Simulation summary

Within MACE-MPA-0 (machine-learned potential), Mn2V in #139 (remark: without LO-TO splitting) is found to have a top optical phonon of 275 cm-1.
Within r2SCAN, C4HfSn2Ti in #156 (-1% biaxial strain in the (11-20) plane) is found to have a volume of 15.2 Å³/atom.
ZrTaSi2 in Pmc21 was studied in LDA, where its volume equals 15.8 Å³/atom.
Nb3MoRu2 in Cmmm was studied in LAK (remark: doubtful: it includes the strain energy of another functional's geometry), where its energy of formation equals -0.26 eV/atom.
BaCuGe2Pt in #119 was studied in PBEsol, where its density of states within about 0.2 eV of the Fermi level equals 0.577 states/eV per atom.
Within HSE06, GeSi3Sn4 in #160 (remark: without LO-TO splitting) is found to have a top optical phonon of 457 cm-1.
Within HISS+SOC, NbMo2Se2Te4 in P3m1 (-1.5% biaxial strain in the (0001) plane) is found to have a density of states within about 0.2 eV of the Fermi level of 0.275 states/eV per atom.
CsF2 in #139 was studied in AM05, where its density of states within about 0.2 eV of the Fermi level equals 0.590 states/eV per atom and its mean Fermi velocity equals 3.959 10⁵ m/s.
W2MoGeC4 in P3m1 (-1% biaxial strain in the (11-20) plane) was studied in r2SCAN, where its strain normal to the (11-20) plane equals 1.116 %.
BaMgPd2Zn2 in #164 (-0.5% biaxial strain in the (11-20) plane) was studied in PBEsol (remark: without LO-TO splitting), where its top optical phonon equals 244 cm-1.
Within PBEsol, As4Cd2SiSn in #121 is found to have a bulk modulus of 60 GPa.
rock-salt GaP in Fm-3m was studied in r2SCAN, where its density equals 4.998 g/cm³, its mean distance to the nearest neighbour equals 2.558 Å, its lattice constant a equals 5.115 Å and its mean distance from the Ga site to its 6 nearest neighbours equals 2.558 Å. Measurements on GaP (zinc blende, F-43m) find a density of 4.138 g/cm³.